Simulation summary

1. Ga7AlP2As6 [R3]: r2SCAN+D3(BJ) atomic volume 20.1 Å³/atom
2. HfMoS5 [I4mm], at 1 GPa: MACE-MPA-0 (machine-learned potential) atomic volume 35.0 Å³/atom